Calculated properties

[r²SCAN+U] orthorhombic terbium manganite: effective valence band density of states (300 K) = 1.1e+20 cm^-3, spacing between the uppermost valence band and the next one of like spin = 0.54 eV, energy separation between the spin-up and spin-down valence-band maxima = 1.71 eV